First-principles data

We ran r²SCAN on KSr2Si3O8(OH) (P-1) and found that its volume is 13.7 Å3/atom. We ran PBEsol on Y2Ir5B4 (Fmmm) and found that its bulk modulus K is 234 GPa.